* fcc-Ir(111)/melt-quenched-TiN/fcc-Ir(111) stack with a barrier of about 5 Å, mean of 3 small samples, listed from the bottom up, close-packed rows parallel, the two leads aligned: r2SCAN + Landauer transport (remark: this method missed its lab check on sharp joins of pure metals; a learned potential made the glass; the film has reacted with the leads) specific resistance 4.85 fΩ m²
* Mo substituting for Si at the asymmetric 60° grain boundary (-9 3 4)/(-5 -1 20) in C11b MoSi2, antisite coverage 3.32 atoms/nm², most stable arrangement identified: r2SCAN + Landauer transport (remark: this method missed its lab check on pure metals' clean boundaries; sensitive to the cell, as the crystal has few channels) specific resistance 27.7 fΩ m², mean reflection coefficient for electrons arriving from the (-9 3 4) grain 76.0 %, mean reflection coefficient for electrons arriving from the (-5 -1 20) grain 79.6 %, Landauer G/A 0.02814 ×10¹⁵ S/m²
* (103)[010] symmetric tilt grain boundary in θ-CuAl2: LAK + Landauer transport (remark: the same calculation in r2SCAN missed its lab check on pure metals' clean boundaries; may include another fault beside the boundary) specific resistance 0.884 fΩ m², mean probability of electron backscattering at the interface 48.1 %, Landauer G/A 0.5439 ×10¹⁵ S/m²
* fcc Ir(001) junction with an O areal density of 3.4 × 10¹⁸ m⁻² between the two Ir leads, stacking from bottom to top, close-packed rows parallel: PBEsol+SOC + Landauer transport (remark: the same calculation in r2SCAN missed its lab check on sharp joins of pure metals; an idealized interface) specific resistance 0.232 fΩ m², mean probability of electron backscattering at the interface 31.1 %, Landauer G/A 1.336 ×10¹⁵ S/m²
* asymmetric 51.7° grain boundary (6 -8 5)/(2 0 -1) (Σ25) in fcc Cu: LAK + Landauer transport (remark: the same calculation in r2SCAN missed its lab check) specific resistance 0.194 fΩ m², mean reflection coefficient for electrons arriving from the (6 -8 5) grain 16.7 %, mean reflection coefficient for electrons arriving from the (2 0 -1) grain 19.4 %, Landauer G/A 0.9309 ×10¹⁵ S/m²
* asymmetric 45.0° grain boundary (4 -4 1)/(-1 -14 10) (Σ99) in L12 Al3Sc: PBEsol + Landauer transport (remark: the same calculation in r2SCAN missed its lab check on pure metals' clean boundaries; a form of nearly equal energy has another resistance) specific resistance 2.01 fΩ m², mean reflection coefficient for electrons arriving from the (4 -4 1) grain 53.3 %, mean reflection coefficient for electrons arriving from the (-1 -14 10) grain 53.6 %, Landauer G/A 0.2655 ×10¹⁵ S/m²
* the bcc Ta(110) / C54 TiSi2(001) junction, listed from the bottom up, matched at 10:4 surface cells, strained by up to 0.9%, each crystal's close-packed rows turned from the last one's by 4°, with a the shortest axis and c the longest: r2SCAN + Landauer transport (remark: this method missed its lab check on sharp joins of pure metals; an idealized interface) specific resistance 1.59 fΩ m², 1 − T̄ for electrons incident from the lower Ta (T̄ = mean transmission probability) 79.2 %, mean backscattering probability for electrons from the upper TiSi2 33.7 %, Landauer G/A 0.3557 ×10¹⁵ S/m²
* the asymmetric 104° grain boundary (2 -3 5)/(-1 0 -1) in MnP-type NiSi: PBEsol + Landauer transport (remark: the same calculation in r2SCAN missed its lab check on pure metals' clean boundaries; may depend on the cell's size; may not be converged) specific resistance 1.85 fΩ m², mean reflection coefficient for electrons arriving from the (2 -3 5) grain 51.0 %, mean reflection coefficient for electrons arriving from the (-1 0 -1) grain 54.8 %, Landauer G/A 0.2860 ×10¹⁵ S/m²